DFT results

Compound	Case	Functional	Remark	Absolute vacuum-level difference between the two surfaces [eV]
free-standing rutile (P42/mnm) GeO₂(101) slab with 6 cation layers	2 adsorbed HF per face in a 2×1 cell (46 Å²)	r2SCAN on r2SCAN+rVV10 geometries	not checked against measurements; sensitive to the arrangement of H	0.00